Simulation summary

H-decorated O vacancy near the Al2O3 interface on the As-terminated GaAs(001) surface, in amorphous Al2O3, 1.8 Å from interface 1, where the upper (001) face of GaAs, terminated by As, meets Al2O3 by TASK (remark: one site in one model; one charge is only metastable; the same calculation in HSE06 missed its lab check) => thermodynamic charge-state transition energy (+1/-1) from the valence band top of GaAs -0.03 eV
V_As near the HfO2/GaAs(001) interface (Ga-terminated GaAs), at 7.6 Å into GaAs off interface 1, the cation-terminated GaAs (001) upper face bordering HfO2, with bonds to 4 Ga by TASK (remark: one site in one model; a metastable level in HSE06; includes a wider rearrangement of the stack; the same calculation in HSE06 missed its lab check) => thermodynamic charge-state transition energy (-1/-2) from the valence band top of GaAs 1.50 eV